{"formula": "monoclinic Cr₅CsSe₈", "sg": "C2/m", "case": "neutral Cr monovacancy (site 3 of 3), 28-atom cell, from the pure elements", "xc": "SevenNet-0 (machine-learned potential)", "energy of formation [eV]": 1.94}
{"formula": "HfTiSi2O8", "sg": "C222", "case": "neutral O vacancy (site 2 of 3), 48-atom cell, from the pure elements", "xc": "r2SCAN+D3(BJ)-ATM", "remark": "doubtful: the cell isn't fully relaxed", "energy of formation [eV]": 6.06}
{"formula": "MoS₄V", "case": "neutral S monovacancy (next to 1 Mo and 2 V) in a sheet, 36-atom cell, from the pure elements", "xc": "DFT-HSE06", "remark": "doubtful: it includes the strain energy of another functional's geometry", "energy of formation [eV]": 1.61}
{"formula": "cubic RuTa₂W", "sg": "Fm3̄m", "case": "neutral Ru-on-W antisite defect, 32-atom cell, from the pure elements", "xc": "DFT-r2SCAN", "energy of formation [eV]": -0.43}
{"formula": "orthorhombic HfSi₂Ta₂W", "sg": "Fmm2", "case": "neutral Si-on-Ta antisite defect, 36-atom cell, from the pure elements", "xc": "DFT-PBEsol", "energy of formation [eV]": 1.75}
{"formula": "trigonal CaPtSn", "sg": "P31m", "case": "neutral C in an interstitial position, 27-atom cell, from the pure elements", "xc": "PET-OMat-S (machine-learned potential)", "energy of formation [eV]": 2.46}
{"formula": "monoclinic Al₂Ga₅P₇", "sg": "Cm", "case": "neutral Ga-on-P antisite defect (site 4 of 7), 42-atom cell, from the pure elements", "xc": "DFT (LDA)", "remark": "doubtful: it includes the strain energy of another functional's geometry", "energy of formation [eV]": 2.89}
{"formula": "Mg3Gd", "sg": "Fm-3m", "case": "neutral Mg-on-Gd antisite, 32-atom cell, Mg-rich", "xc": "DFT-r2SCAN", "remark": "not the ground state", "energy of formation [eV]": 0.19}
{"formula": "rhombohedral Cu₅Ge", "sg": "R32", "case": "neutral Ge monovacancy, 24-atom cell, Cu-rich", "xc": "DFT-PBEsol", "remark": "doubtful", "energy of formation [eV]": 1.45}
{"formula": "PbCd5S3Se3", "sg": "Cm", "case": "neutral Se interstitial, 36-atom cell, from the pure elements", "xc": "DFT-PBEsol", "energy of formation [eV]": 0.88}
{"formula": "orthorhombic Cd₅Se₅TeZn", "sg": "Pmm2", "case": "neutral Cd monovacancy (site 3 of 5), 24-atom cell, from the pure elements", "xc": "rSCAN", "remark": "doubtful: it includes the strain energy of another functional's geometry", "energy of formation [eV]": 2.76}
{"formula": "trigonal Mo₃P₇Ta₂W₂", "sg": "P3m1", "case": "neutral interstitial Ta, 56-atom cell, from the pure elements", "xc": "r2SCAN+SOC", "energy of formation [eV]": 6.99}
{"formula": "Ga5AlN6", "sg": "C222", "case": "neutral Ga vacancy (site 1 of 3), 24-atom cell, from the pure elements", "xc": "DFT-r2SCAN", "remark": "doubtful: the cell, or its vacuum, may be too small for this result", "energy of formation [eV]": 7.10}
{"formula": "tetragonal In₃Pd₁₂Sn", "sg": "P4/mmm", "case": "neutral Pd monovacancy (site 5 of 5), 32-atom cell, from the pure elements", "xc": "DFT-PBEsol", "energy of formation [eV]": 1.20}
{"formula": "orthorhombic As₂Ga₅InP₄", "sg": "C222", "case": "neutral Ga monovacancy (site 2 of 3), 24-atom cell, from the pure elements", "xc": "PET-MAD-S 1.6 (machine-learned potential)", "energy of formation [eV]": 4.00}
{"formula": "YRh4Si2", "sg": "P42/mnm", "case": "neutral Rh-on-Si antisite, 28-atom cell, from the pure elements", "xc": "r2SCAN+SOC", "remark": "doubtful: it includes the strain energy of another functional's geometry", "energy of formation [eV]": 2.79}
{"formula": "monoclinic Al₂InN₆Sc₃", "sg": "P2/m", "case": "neutral N monovacancy (next to 4 Al and 2 Sc), 24-atom cell, from the pure elements", "xc": "PET-OMat-S (machine-learned potential)", "energy of formation [eV]": 3.30}
{"formula": "tetragonal CuGaSe₄Sn", "sg": "I4̄", "case": "neutral Se monovacancy, 35-atom cell, from the pure elements", "xc": "rev-vdW-DF2", "remark": "doubtful: it includes the strain energy of another functional's geometry", "energy of formation [eV]": 1.47}
{"formula": "monoclinic In₈Mg₄Sr", "sg": "C2/m", "case": "neutral In monovacancy (14-fold site), 26-atom cell, from the pure elements", "xc": "MACE-MPA-0 (machine-learned potential)", "energy of formation [eV]": 0.64}
{"formula": "tetragonal Ag₅Pt", "sg": "P4/mmm", "case": "neutral Ag monovacancy (site 3 of 3), 24-atom cell, Pt-rich", "xc": "DFT-PBEsol", "energy of formation [eV]": 1.28}
{"formula": "orthorhombic AlMg₁₄Sn", "sg": "Amm2", "case": "neutral Ar in an interstitial position, 32-atom cell, from the pure elements", "xc": "r2SCAN-L", "remark": "doubtful: it includes the strain energy of another functional's geometry", "energy of formation [eV]": 4.36}
{"formula": "CaAuAs", "sg": "P63mc", "case": "neutral Au vacancy, 24-atom cell, from the pure elements", "xc": "DFT (LDA)", "remark": "doubtful: it includes the strain energy of another functional's geometry", "energy of formation [eV]": 0.91}
{"formula": "monoclinic AsNb₄P₃", "sg": "Pm", "case": "neutral Nb monovacancy (site 6 of 8), 32-atom cell, from the pure elements", "xc": "DFT-HSE06", "remark": "doubtful: it includes the strain energy of another functional's geometry", "energy of formation [eV]": 4.87}
{"formula": "tetragonal FFeO₃Sr₂", "sg": "I4mm", "case": "neutral O monovacancy (next to 1 Fe), 28-atom cell, from the pure elements", "xc": "DFT-r2SCAN", "energy of formation [eV]": 5.33}
{"formula": "trigonal Bi₂Cs₃K₂Rb", "sg": "P3m1", "case": "neutral F in an interstitial position, 32-atom cell, from the pure elements", "xc": "DFT-PBEsol", "energy of formation [eV]": -4.38}
{"formula": "tetragonal OScTi", "sg": "P4/nmm", "case": "neutral O monovacancy, 24-atom cell, from the pure elements", "xc": "DFT-r2SCAN", "energy of formation [eV]": 6.53}
{"formula": "monoclinic AgAsGeO₅", "sg": "C2/c", "case": "neutral Ag monovacancy, 32-atom cell, from the pure elements", "xc": "DFT-PBEsol", "energy of formation [eV]": 0.39}
{"formula": "tetragonal Ge₂NbSb₂V", "sg": "P4mm", "case": "neutral Nb monovacancy, 24-atom cell, from the pure elements", "xc": "DFT-HSE06", "remark": "doubtful: it includes the strain energy of another functional's geometry", "energy of formation [eV]": 2.92}
{"formula": "orthorhombic GePd₅RuSi₂", "sg": "Amm2", "case": "neutral Pd monovacancy (site 1 of 3), 36-atom cell, from the pure elements", "xc": "PET-OMat-S (machine-learned potential)", "energy of formation [eV]": 1.31}
{"formula": "cubic AgPdSc₂", "sg": "Fm3̄m", "case": "neutral Pd monovacancy, 32-atom cell, from the pure elements", "xc": "DFT-PBEsol", "energy of formation [eV]": 2.56}
{"formula": "triclinic HgSSn", "sg": "P1̄", "case": "neutral S monovacancy, 36-atom cell, from the pure elements", "xc": "DFT-r2SCAN", "remark": "doubtful: it includes the strain energy of another functional's geometry", "energy of formation [eV]": 1.56}
{"formula": "TiVMoCo", "sg": "F-43m", "case": "neutral Co-on-Mo antisite, 32-atom cell, from the pure elements", "xc": "r2SCAN+rVV10", "energy of formation [eV]": -0.42}